Computed values

According to GGA-PBEsol, γ-yttrium pyrosilicate has a shortest distance from O to its first shell of neighbours of 1.631 Å and a longest distance from O to its first shell of neighbours of 1.646 Å.

According to LDA, HMnO2 (P21/c, monoclinic) has a shortest distance from O to its first shell of neighbours of 1.165 Å and a longest distance from O to its first shell of neighbours of 1.239 Å.

According to GGA-PBE, ordered Ga1.5Al0.5O3 (Cm, monoclinic) has a shortest distance from O to its first shell of neighbours of 1.855 Å and a longest distance from O to its first shell of neighbours of 2.098 Å.

At the GGA-PBEsol level, ZrMoO5 (Pm) shows a shortest distance from O to its first shell of neighbours of 1.763 Å and a longest distance from O to its first shell of neighbours of 2.162 Å.

At the GGA-PBEsol level, tetragonal perovskite BTO (remark: doubtful) shows a shortest distance from O to its first shell of neighbours of 1.851 Å.

At the GGA-PBE level, SnWO5 (Pm, monoclinic) shows a shortest distance from O to its first shell of neighbours of 1.807 Å and a longest distance from O to its first shell of neighbours of 2.207 Å.

At the r2SCAN+D3(BJ) level, AgNO2 (Imm2) (+2.4% uniaxial strain along [100]) (remark: doubtful) shows a shortest distance from O to its first shell of neighbours of 1.251 Å and a longest distance from O to its first shell of neighbours of 1.251 Å.

At the GGA-PBE level, silicon dioxide (C2/c, monoclinic) shows a shortest distance from O to its first shell of neighbours of 1.615 Å and a longest distance from O to its first shell of neighbours of 1.627 Å.